First-principles data

formula, case, functional, remark, result
non-crystalline In-Zn oxide of metal composition In:Zn = 2:1, "In atom (bonded to 4 O and 1 H; to 4 O without the defect; 2.24 Å from the defect) at interstitial H (charge -1; as H on metal; nearest metals Zn at 1.7 Å, In at 2.1 Å, In at 2.2 Å, In at 3.0 Å and In at 3.0 Å)", r2SCAN meta-GGA, "not checked against measurements; a learned potential made the glass; usually not the lowest form at this charge; without the cell's charged background, about 0.2 eV higher per unit of positive charge; with the core hole its sign may differ", initial-state indium 1s core-electron binding energy minus its mean value in the film without defects 0.14 eV; initial-state In 1s core-level shift (CLS) from the same atom's binding energy in the pristine structure -0.04 eV
amorphous In-Ga-Zn oxide (In:Ga:Zn = 3:2:1), "In atom (bonded to 6 O; 3.66 Å from the defect) at an O vacancy holding one H (charge -1; as H on metal; the missing O was bonded to 1 In, 2 Ga and 1 Zn; nearest metals Ga at 1.8 Å, In at 1.9 Å, Ga at 2.3 Å, Zn at 2.3 Å and Ga at 3.5 Å)", r2SCAN meta-GGA, "not checked against measurements; a learned potential made the glass; metals trap two of the electrons, and in HSE06 such forms are almost never as stable as charge +1; without the cell's charged background, about 0.2 eV higher per unit of positive charge; with the core hole its sign may differ", initial-state indium 1s core-electron binding energy minus its mean value in the film without defects 0.53 eV; initial-state In 1s core-level shift (CLS) from the same atom's binding energy in the pristine structure 0.02 eV
non-crystalline In-Zn oxide of metal composition In:Zn = 1:2, "In atom (bonded to 5 O; 3.63 Å from the defect) at an O vacancy holding one H (charge +1; as H on metal; the missing O was bonded to 2 In and 2 Zn; nearest metals Zn at 2.0 Å, In at 2.1 Å, Zn at 2.1 Å, In at 2.5 Å and Zn at 2.9 Å)", r2SCAN meta-GGA, "not checked against measurements; a learned potential made the glass; without the cell's charged background, about 0.2 eV higher per unit of positive charge; with the core hole its sign may differ", initial-state indium 1s core-electron binding energy minus its mean value in the film without defects 0.00 eV; initial-state In 1s core-level shift (CLS) from the same atom's binding energy in the pristine structure 0.05 eV
amorphous In-Ga oxide (In:Ga = 1:2), "In atom (bonded to 5 O; 3.56 Å from the defect) at interstitial H (charge +1; as a hydroxyl; nearest metals Ga at 2.5 Å, Ga at 2.6 Å, Ga at 2.8 Å, Ga at 2.9 Å and In at 3.1 Å)", r2SCAN meta-GGA, "not checked against measurements; a learned potential made the glass; includes a lasting rearrangement of the glass; without the cell's charged background, about 0.2 eV higher per unit of positive charge; with the core hole its sign may differ", initial-state indium 1s core-electron binding energy minus its mean value in the film without defects 0.26 eV; initial-state In 1s core-level shift (CLS) from the same atom's binding energy in the pristine structure 0.13 eV
amorphous In-Ga oxide (In:Ga = 2:1), "In atom (bonded to 5 O; to 6 O without the defect; 3.01 Å from the defect) at interstitial H (charge +1; as a hydroxyl; nearest metals In at 2.3 Å, Ga at 2.4 Å, Ga at 2.7 Å, In at 3.0 Å and In at 3.2 Å)", r2SCAN meta-GGA, "not checked against measurements; a learned potential made the glass; without the cell's charged background, about 0.2 eV higher per unit of positive charge; with the core hole its sign may differ", initial-state indium 1s core-electron binding energy minus its mean value in the film without defects 0.60 eV; initial-state In 1s core-level shift (CLS) from the same atom's binding energy in the pristine structure 0.16 eV
non-crystalline In-Zn oxide of metal composition In:Zn = 1:5, "In atom (bonded to 5 O and 1 H; to 6 O without the defect; 2.00 Å from the defect) at an O vacancy holding one H (charge +1; as H on metal; the missing O was bonded to 2 In and 1 Zn; nearest metals Zn at 2.0 Å, In at 2.1 Å, In at 2.5 Å, Zn at 2.8 Å and Zn at 3.2 Å)", r2SCAN meta-GGA, "not checked against measurements; a learned potential made the glass; without the cell's charged background, about 0.2 eV higher per unit of positive charge; with the core hole its sign may differ", initial-state indium 1s core-electron binding energy minus its mean value in the film without defects 0.50 eV; initial-state In 1s core-level shift (CLS) from the same atom's binding energy in the pristine structure 0.49 eV
amorphous InGaZnO_x (In/Ga/Zn molar ratio 5/1/6), "In atom (bonded to 6 O; 2.55 Å from the defect) at interstitial H (charge +1; as a hydroxyl; nearest metals Zn at 2.4 Å, In at 2.5 Å, In at 2.6 Å, In at 2.7 Å and In at 3.0 Å)", r2SCAN meta-GGA, "not checked against measurements; a learned potential made the glass; the structure isn't a minimum in HSE06; without the cell's charged background, about 0.2 eV higher per unit of positive charge; with the core hole its sign may differ", initial-state indium 1s core-electron binding energy minus its mean value in the film without defects 0.02 eV; initial-state In 1s core-level shift (CLS) from the same atom's binding energy in the pristine structure 0.23 eV
amorphous InGaZnO_x (In/Ga/Zn molar ratio 4/1/1), "In atom (bonded to 5 O; 3.08 Å from the defect) at an O vacancy holding one H (charge -1; as H on metal; the missing O was bonded to 3 In; nearest metals In at 2.0 Å, In at 2.1 Å, In at 2.3 Å, In at 3.1 Å and In at 3.3 Å)", r2SCAN meta-GGA, "not checked against measurements; a learned potential made the glass; metals trap two of the electrons, and in HSE06 such forms are almost never as stable as charge +1; includes a lasting rearrangement of the glass; without the cell's charged background, about 0.2 eV higher per unit of positive charge; with the core hole its sign may differ", initial-state indium 1s core-electron binding energy minus its mean value in the film without defects 0.33 eV; initial-state In 1s core-level shift (CLS) from the same atom's binding energy in the pristine structure 0.00 eV
amorphous InGaZnO_x (In/Ga/Zn molar ratio 2/3/1), "In atom (bonded to 5 O; 3.64 Å from the defect) at an O vacancy (charge 0; the missing O was bonded to 2 In, 1 Ga and 1 Zn; nearest metals Zn at 1.6 Å, Ga at 1.7 Å, In at 2.4 Å, In at 2.6 Å and In at 3.5 Å)", r2SCAN meta-GGA, not checked against measurements; a learned potential made the glass; with the core hole its sign may differ, initial-state indium 1s core-electron binding energy minus its mean value in the film without defects 0.15 eV; initial-state In 1s core-level shift (CLS) from the same atom's binding energy in the pristine structure -0.04 eV
non-crystalline In-Ga oxide of metal composition In:Ga = 1:5, "In atom (bonded to 6 O; 3.79 Å from the defect) at an O vacancy holding one H (charge -1; as H on metal; the missing O was bonded to 3 Ga; nearest metals Ga at 1.8 Å, Ga at 1.8 Å, Ga at 2.0 Å, Ga at 3.3 Å and Ga at 3.6 Å)", r2SCAN meta-GGA, "not checked against measurements; a learned potential made the glass; metals trap two of the electrons, and in HSE06 such forms are almost never as stable as charge +1; without the cell's charged background, about 0.2 eV higher per unit of positive charge; with the core hole its sign may differ", initial-state indium 1s core-electron binding energy minus its mean value in the film without defects -0.41 eV; initial-state In 1s core-level shift (CLS) from the same atom's binding energy in the pristine structure -0.02 eV
amorphous InGaZnO_x (In/Ga/Zn molar ratio 3/1/1), "In atom (bonded to 5 O; 3.82 Å from the defect) at an O vacancy (charge 0; the missing O was bonded to 2 In, 1 Ga and 1 Zn; nearest metals Ga at 1.4 Å, In at 2.0 Å, In at 2.2 Å, Zn at 2.6 Å and Ga at 3.2 Å)", r2SCAN meta-GGA, not checked against measurements; a learned potential made the glass; it may ionize in a larger cell; with the core hole its sign may differ, initial-state indium 1s core-electron binding energy minus its mean value in the film without defects 0.34 eV; initial-state In 1s core-level shift (CLS) from the same atom's binding energy in the pristine structure 0.02 eV
amorphous InGaZnO₄ generated with a cooling rate of 3 K/ps, "In atom (bonded to 6 O; 3.21 Å from the defect) at an O vacancy (charge +2; the missing O was bonded to 3 Ga; nearest metals Ga at 1.6 Å, Ga at 2.1 Å, Ga at 2.7 Å, Ga at 2.7 Å and In at 3.2 Å)", r2SCAN meta-GGA, "not checked against measurements; a learned potential made the glass; includes a lasting rearrangement of the glass; without the cell's charged background, about 0.2 eV higher per unit of positive charge; with the core hole its sign may differ", initial-state indium 1s core-electron binding energy minus its mean value in the film without defects -0.17 eV; initial-state In 1s core-level shift (CLS) from the same atom's binding energy in the pristine structure 0.09 eV
non-crystalline In-Zn oxide of metal composition In:Zn = 1:1, "In atom (bonded to 6 O; 3.04 Å from the defect) at interstitial H (charge -1; as a hydroxyl; nearest metals Zn at 2.5 Å, Zn at 2.7 Å, In at 2.8 Å, In at 2.8 Å and In at 3.0 Å)", r2SCAN meta-GGA, "not checked against measurements; a learned potential made the glass; it may ionize in a larger cell; metals trap two of the electrons, and in HSE06 such forms are almost never as stable as charge +1; without the cell's charged background, about 0.2 eV higher per unit of positive charge; with the core hole its sign may differ", initial-state indium 1s core-electron binding energy minus its mean value in the film without defects -0.22 eV; initial-state In 1s core-level shift (CLS) from the same atom's binding energy in the pristine structure 0.01 eV
a-In₂O₃, "In atom (bonded to 6 O; 3.44 Å from the defect) at an O vacancy holding one H (charge +1; as H on metal; the missing O was bonded to 4 In; nearest metals In at 2.0 Å, In at 2.4 Å, In at 2.5 Å, In at 2.6 Å and In at 3.4 Å)", r2SCAN meta-GGA, "not checked against measurements; a learned potential made the glass; without the cell's charged background, about 0.2 eV higher per unit of positive charge; with the core hole its sign may differ", initial-state indium 1s core-electron binding energy minus its mean value in the film without defects -0.18 eV; initial-state In 1s core-level shift (CLS) from the same atom's binding energy in the pristine structure 0.00 eV
non-crystalline In-Zn oxide of metal composition In:Zn = 5:1, "In atom (bonded to 5 O and 1 H; to 6 O without the defect; 1.90 Å from the defect) at an O vacancy holding two H (charge 0; as two H on metals; the missing O was bonded to 2 In and 1 Zn; nearest metals Zn at 2.0 Å, In at 2.2 Å, In at 2.5 Å, Zn at 2.7 Å and In at 3.5 Å)", r2SCAN meta-GGA, not checked against measurements; a learned potential made the glass; includes a lasting rearrangement of the glass; with the core hole its sign may differ, initial-state indium 1s core-electron binding energy minus its mean value in the film without defects 0.26 eV; initial-state In 1s core-level shift (CLS) from the same atom's binding energy in the pristine structure 0.19 eV
non-crystalline In-Ga oxide of metal composition In:Ga = 3:1, "In atom (bonded to 5 O; to 6 O without the defect; 2.68 Å from the defect) at an O vacancy (charge 0; the missing O was bonded to 3 In and 1 Ga; nearest metals Ga at 1.6 Å, In at 2.0 Å, In at 2.3 Å, In at 2.7 Å and Ga at 3.4 Å)", r2SCAN meta-GGA, not checked against measurements; a learned potential made the glass; it may ionize in a larger cell; with the core hole its sign may differ, initial-state indium 1s core-electron binding energy minus its mean value in the film without defects 0.02 eV; initial-state In 1s core-level shift (CLS) from the same atom's binding energy in the pristine structure 0.04 eV
amorphous In-Ga-Zn oxide (In:Ga:Zn = 5:1:3), "In atom (bonded to 6 O; 3.44 Å from the defect) at an O vacancy holding one H (charge -1; as H on metal; the missing O was bonded to 3 In and 1 Zn; nearest metals In at 1.6 Å, In at 2.0 Å, Zn at 2.1 Å, In at 2.7 Å and In at 3.4 Å)", r2SCAN meta-GGA, "not checked against measurements; a learned potential made the glass; it may ionize in a larger cell; metals trap two of the electrons, and in HSE06 such forms are almost never as stable as charge +1; without the cell's charged background, about 0.2 eV higher per unit of positive charge; with the core hole its sign may differ", initial-state indium 1s core-electron binding energy minus its mean value in the film without defects 0.01 eV; initial-state In 1s core-level shift (CLS) from the same atom's binding energy in the pristine structure -0.07 eV
amorphous InGaZnO_x (In/Ga/Zn molar ratio 1/3/6), "In atom (neighbours O at 2.06, 2.09, 2.11, 2.16 and 2.18 Å; nearest metal Zn at 3.07 Å), defect-free, quenched sample 8", r2SCAN meta-GGA, not checked against measurements; a learned potential made the glass, initial-state indium 1s core-electron binding energy minus its mean value in the film without defects 0.08 eV
amorphous In-Ga oxide (In:Ga = 1:1), "In atom (bonded to 6 O; 2.86 Å from the defect) at an O vacancy holding two H (charge +2; as one H on metal and a hydroxyl; the missing O was bonded to 2 In and 2 Ga; nearest metals Ga at 2.0 Å, In at 2.3 Å, Ga at 2.3 Å, In at 3.0 Å and In at 3.3 Å)", r2SCAN meta-GGA, "not checked against measurements; a learned potential made the glass; without the cell's charged background, about 0.2 eV higher per unit of positive charge; with the core hole its sign may differ", initial-state indium 1s core-electron binding energy minus its mean value in the film without defects -0.29 eV; initial-state In 1s core-level shift (CLS) from the same atom's binding energy in the pristine structure 0.32 eV
amorphous In-Ga-Zn oxide (In:Ga:Zn = 10:1:1), "In atom (neighbours O at 2.05, 2.09, 2.14, 2.18, 2.23 and 2.26 Å; nearest metal In at 3.06 Å; 2.78 Å from the defect) at interstitial H (charge +1; as a hydroxyl; nearest metals Zn at 2.5 Å, In at 2.7 Å, In at 2.8 Å, In at 2.8 Å and In at 3.4 Å)", r2SCAN meta-GGA, "not checked against measurements; a learned potential made the glass; without the cell's charged background, about 0.2 eV higher per unit of positive charge; with the core hole its sign may differ", initial-state indium 1s core-electron binding energy minus its mean value in the film without defects -0.51 eV; initial-state In 1s core-level shift (CLS) from the same atom's binding energy in the pristine structure 0.36 eV
amorphous InGaZnO_x (In/Ga/Zn molar ratio 3/1/2), "In atom (bonded to 4 O; 3.80 Å from the defect) at an O vacancy with one H 2.1 Å away (charge -1; as H on metal; the missing O was bonded to 3 In; the metals nearest to the vacant site are In at 1.8 Å, In at 2.1 Å, In at 2.5 Å, In at 3.7 Å and In at 3.7 Å)", r2SCAN meta-GGA, "not checked against measurements; a learned potential made the glass; the structure isn't a minimum in HSE06; it may ionize in a larger cell; metals trap two of the electrons, and in HSE06 such forms are almost never as stable as charge +1; without the cell's charged background, about 0.2 eV higher per unit of positive charge; with the core hole its sign may differ", initial-state indium 1s core-electron binding energy minus its mean value in the film without defects 0.12 eV; initial-state In 1s core-level shift (CLS) from the same atom's binding energy in the pristine structure 0.04 eV